Crystal; Functional; Remark; Sharvin-corrected specific resistance [fΩ m²]; Mean electron reflectivity [%]; Area-normalized Landauer conductance [×10¹⁵ S/m²]
Σ11 (332)[1-10] symmetric tilt grain boundary in bcc Ta; r2SCAN + Landauer transport; "this method missed its lab check; may not be converged"; 0.740; 56.0; 0.7560